Simulation summary

Task: estimate the DFT (PBEsol) result for IrRu2Fe6Ni3 [Cmmm].
Answer: average nearest-neighbor distance around Ir (CN = 10) 2.557 Å

Q: What does DFT (r2SCAN) give for CoIr2Ni5Si8 [Pm]?
A: The average nearest-neighbor distance around Ir (CN = 10) is 2.570 Å.